Simulation summary

Neutral Zr_Mo (6-fold site) in ZrMoN₂ in P31m, #157 (36 atoms per supercell) was studied in hybrid DFT (HSE06), where its theoretical HOMO-LUMO gap equals 0.000 eV.
Within DFT (PBEsol), the (1 0 0) surface of SrZnAsF in P4/nmm, #129 (8.1 Å slab) is found to have a surface energy σ of 0.73 J m⁻².
The (0 1 0) surface of Ca₂CrSbO₆ in P2₁/c, #14 (8.3 Å slab) was studied in hybrid DFT (HSE06), where its work function equals 5.39 eV.
Within PET-MAD-S 1.6 (machine-learned potential), the (110) surface of Zr3Pd2Al in P4/mmm (8.5 Å film) is found to have a surface energy σ of 1.57 J m⁻².
Within DFT (r2SCAN), Li_Ru in FeSi-type RuSi in P2₁3, #198 (1 out of 16) is found to have a lattice constant a of 4.695 Å, a mean dopant–neighbour distance over the 13 closest atoms of 2.666 Å and a per-atom volume change ΔV/V0 of -0.648 %.
Within r2SCAN+rVV10, Ni_Zn (site 2 of 2) in MgRh₄Zn₂Ge in P4/mmm, #123 (1 out of 8) is found to have an energy of substitution of 1.36 eV.
Neutral Si_Mo (site 1 of 3) in MoSiC₂ in P1, #1 (24 atoms per supercell) was studied in DFT (PBEsol) (remark: doubtful: it relaxed to a cell whose proportions differ from the given one's by over 8%), where its DOS within ~0.4 eV of EF equals 0.379 states/eV per atom.
Within DFT (r2SCAN), P_Cu in cuprite Cu₂O (1 out of 32) is found to have a lattice constant a of 4.254 Å, a mean dopant–neighbour distance over the 2 closest atoms of 1.980 Å and a per-atom volume change ΔV/V0 of 0.224 %.